* KAlP2S6 (space group Fdd2): DFT-HSE06 computed direct gap Eg^dir 3.62 eV, computed SOC-corrected band gap 3.55 eV
* KGdSe4 (space group P4/nbm): DFT-HSE06 computed direct gap Eg^dir 2.24 eV
* ScTc2O8Cl (space group P-3m1): DFT-HSE06 computed direct gap Eg^dir 3.18 eV, computed SOC-corrected band gap 2.81 eV
* TaO2Cl (space group Cmcm): DFT-HSE06 computed direct gap Eg^dir 3.60 eV, computed SOC-corrected band gap 3.56 eV, computed smallest same-k valence-to-conduction gap with SOC 3.56 eV